Calculated properties

## Ho2ScNi2 (P4/mbm)
DFT-r2SCAN results
E_f: -0.33 eV/atom

## HfOs (Pm-3m)
DFT-PBE results
E_f: -0.66 eV/atom
experiment: formation enthalpy -93.4 kJ/mol

## RaPd3 (R-3m)
DFT-r2SCAN results
E_f: -0.41 eV/atom

## Ba2ZnPN (C2/m)
r2SCAN+rVV10 results
E_f: -0.86 eV/atom